Hf3TeSe5 (P31m) | r2SCAN, of the electrons alone, at long wavelengths | birefringence: 1.072 | refractive index: 3.162
NaZnAlS3 (Pmn2_1) | r2SCAN, of the electrons alone, at long wavelengths | birefringence: 0.056 | refractive index: 2.073